Calculated properties

compound & space group & case & theory & remark & result \\
\hline
interstitial H near the interface between nitrided SiO2 and the polar faces of 4H-SiC & - & 1.0 Å into the 4H-SiC from interface 1, the Si face, (0001), of 4H-SiC against nitrided SiO2, bonded to 1 C + 1 Si at charge +1, bonded to 2 Si at charge -1 & TASK & one site in one model; shallow levels aren't counted; its depth differs with its charge & equilibrium charge state for E_F = E_VBM of 4H-SiC 1 e; lowest-formation-energy charge state at the 4H-SiC conduction band minimum -1 e \\
non-crystalline Si3N4 with 4.3 surface NH2 and 4.3 surface NH per square nanometer & - & dimethylbis(methylcyclopentadienyl)hafnium adsorbed on a full inhibitor layer of acetic acid (bound by AcOH + NH2* → C2H3O2* + NH3; 4.3 per nm²), A = 1.16 nm² per cell & rev-vdW-DF2//r2SCAN+rVV10 & not checked against measurements; one patch of a glass that a learned potential made; the slab has a lower form & adsorption energy for molecular (undissociated) adsorption, negative if favourable -0.83 eV \\
the gas-phase dissociative electron attachment e⁻ + CH2FCF3 → CF3CHF⁻ + H & - & parent molecule: 1,1,1,2-tetrafluoroethane & r2SCAN-D4//ωB97X-D3(BJ) & not checked against measurements & thermochemical onset at 0 K 2.79 eV \\
MgO (magnesium oxide) & - & nearest-neighbor B_Mg–V_Mg pair, most stable geometry for each charge state & DFT-HSE06 & not checked against measurements & lowest eigenvalue of the elastic dipole tensor in charge state +1, with the Fermi level at the VBM (positive for lattice expansion) 0.7 eV; intermediate principal value of the elastic dipole tensor (positive = expansive) for charge state +1, Fermi level at the VBM 4.9 eV; P_1 in the +1 charge state for E_F = E_v (elastic dipole principal values ordered P_1 ≥ P_2 ≥ P_3, positive for dilatation of the crystal) 10.7 eV \\
O-site N in amorphous In-Ga mixed oxide ([In]:[Ga] = 1:2) & - & O site, original bond lengths 1.84 Å (Ga), 2.11 Å (In), 2.19 Å (In), Fermi energy at the CBM, relative to ½N2 and ½O2 & DFT-r2SCAN & a learned potential made the glass; not checked against measurements, and a related check on crystals missed; a single hole may be bound too weakly; one site in one model & ΔE_f (charge 0) 4.51 eV \\
Li5Ni3N3 & P-62m & - & DFT-r2SCAN & not checked against measurements & a-axis Drude plasma energy squared 1.51 eV²; squared Drude plasma frequency (ħω_p)² along c 75.3 eV² \\
V–In pair (neutral atoms, isolated) & - & classical trajectories on the repulsive branch of the lowest potential curve found, at the stated c.m. energy & scalar-relativistic LDA & not checked against measurements & diffusion cross section at 100 eV 4.40 Å²; diffusion cross section at 300 eV 2.65 Å²; diffusion cross section at 1000 eV 1.41 Å²; diffusion cross section at 3000 eV 0.736 Å² \\
tetragonal Mo2N (dimolybdenum nitride) & I41/amd & randomly distributed Al_Mo substitutional defects, 6.2 defects per 100 lattice sites, i.e. 9% of the Mo sublattice, static lattice, directionally averaged & LDA + Kubo-Greenwood on PBEsol geometries & not checked against measurements; the perfect host distorts too; even the perfect host changes shape in PBEsol, so it may not keep this structure & residual (zero-temperature) resistivity 99.7 uOhm cm; residual resistivity per unit defect concentration 16 μΩ cm per % of sites \\